DFT results

Formula & System & Method & m(SiCl3) within the atomic spheres at t = 22.79 fs [μB] & m(SiCl3) within the atomic spheres at t = 46.99 fs [μB] & m(SiCl3) within the atomic spheres at t = 77.79 fs [μB] & m(SiCl3) within the atomic spheres at t = 123.99 fs [μB] \\
\hline
Si(111) surface capped with one H per outermost atom and then modified by adding HCl at an areal density of 2.6 nm⁻² & recoil ejection of SiCl3 from the surface, single 4.052 eV recoil event, entire SiCl3 fragment knocked perpendicularly away from the surface, initially held by 1 Si–Si bond with its Si atom 0.82 Å lower than the highest atom, lateral cell area 1.15 nm², 0 K & r2SCAN molecular dynamics & 0.00 & 0.00 & 0.00 & 0.00 \\